Compound; System; Theory; Remark; ⁹¹Zr dipolar hyperfine term T (A∥ = a_iso + 2T) [MHz]
baddeleyite (ZrO2); O_i, charge +1, spin 1/2, about C1 symmetry, nucleus: Zr with 8 O at 2.07 to 2.59 Å, 2.59 Å from the atom with the most spin; r2SCAN on HSE06 geometries; "this charge is never the stable one; the isotropic part lacks core polarization; in a test radical the isotropic part was over 25% off the all-electron value"; 0.10